We ran r2SCAN+rVV10 on the band of the antisymmetric N-C stretch of CH3 bonded to N (mixed with the rock of CH3 bonded to N; the lower in wavenumber of 2 such; one mode per cell) at the reacting site after the step O-H* + SiMe2(NMe2)2 → O-SiMe(NMe2)2* + CH4 on α-cristobalite SiO<sub>2</sub>(101) surface with 4.9 single silanol groups per nm² (cell area 1.6 nm²) (remark: the product may have lower forms) and found that its ⟨d⟩ of the stretching bonds is 1.467 Å, its Cartesian harmonic force constant k coupling the two atoms along their bond is 19.0 eV/Å² and its participation of the named motion in the band is 56 %.